- Ge1 N4 Si2 (space group Cc, no. 9), (010) in-plane biaxial strain of +0.5%: DFT-PBE first-shell Ge bond distance (max.) 1.874 Å, out-of-plane strain normal to (010) -0.305 %